Within GGA-PBEsol, the (110) surface of HgGeSe (space group Pmn21) (6.6 Å film) is found to have an ionization potential of 4.60 eV.